DFT-r2SCAN gives tetragonal TaMo(110) in I4/mmm, No. 139 (slab thickness = 14.4 Å) a work function of 4.02 eV.
DFT-r2SCAN predicts that monoclinic Sc<sub>3</sub>Zn<sub>4</sub>Al<sub>2</sub>(010) in C2/m, No. 12 (slab thickness = 8.6 Å) has a work function of 4.26 eV.